Computed values

When Ti4GaP [#124] is calculated with r2SCAN, the average volume per atom is 15.4 A^3/atom.
We ran r2SCAN+U+rVV10 on Tl2PbMnCl8 [#10] and found that its average volume per atom is 28.1 A^3/atom.
We ran r2SCAN on Zr2NbMoC4 [R3m] and found that its average volume per atom is 11.8 A^3/atom.
We ran r2SCAN+rVV10 on CsRhUSe3 [#63] and found that its average volume per atom is 27.5 A^3/atom.
We ran r2SCAN on Zr2MoPd [#123] and found that its average volume per atom is 18.4 A^3/atom.
When Bi2CuIrO6 [#2] is calculated with r2SCAN+U, the average volume per atom is 12.6 A^3/atom.
We ran r2SCAN on In6PoO12 [#148] and found that its average volume per atom is 12.7 A^3/atom.
When K2Zn2Te2S [#12] is calculated with r2SCAN+rVV10, the average volume per atom is 29.0 A^3/atom.